Compound & Space group & Theory & Volume [Å3/atom] \\
\hline
Y$_3$Ir$_4$Tl$_2$ & I4/mmm & r2SCAN meta-GGA & 20.9 \\
Tl$_2$Ni$_3$CoS$_6$ & P-3m1 & r2SCAN meta-GGA & 18.2 \\
GeSi$_4$As & R-3m & r2SCAN+rVV10 & 20.6 \\
K$_6$Sn$_2$SiS$_9$ & Pnma & r2SCAN meta-GGA & 27.8 \\
Na$_4$CuCl$_5$ & P3m1 & r2SCAN meta-GGA & 21.6 \\
Cu$_5$MoRe$_3$Te$_{16}$ & P-42m & r2SCAN meta-GGA & 31.2 \\
K2AuAs & Cmcm & r2SCAN meta-GGA & 29.5 \\
Co$_{11}$Ir$_2$ & R-3m & r2SCAN meta-GGA & 11.6 \\